Calculated properties

When a Ga atom (neighbours O at 1.86, 1.86, 1.87, 2.16 and 2.18 Å; nearest metal In at 3.02 Å) in amorphous InGaZnO4 quenched at 270 K/ps (defect-free, melt-quenched sample 5) is calculated with HSE06 ΔSCF on r²SCAN geometries (remark: not checked against measurements; a learned potential made the glass), the Ga 2p core-level binding energy shift relative to the Ga average in the defect-free film is 0.32 eV.